Computed values

Formula; Case; Method; d_min(W-W) in the cluster [Å]; d_min(C_surf) [Å]; Cluster net charge from Bader analysis [e]; Cluster net spin magnetic moment from Hirshfeld analysis [μ_B]; Cluster/support interaction energy with the isolated cluster kept at its adsorbed geometry (positive for attraction) [eV]
W_5 cluster on graphene; most stable three-dimensional or standing geometry; r²SCAN+rVV10; 2.33; 2.34; 1.26; 0.9; 2.83